formula & symmetry & theory & remark & mean density of states in a window of roughly ±0.2 eV centred on EF [states/eV per atom] & average Fermi velocity [10⁵ m/s] \\
\hline
BaPb & No. 194 & SCAN & doubtful & 1.046 & 4.316 \\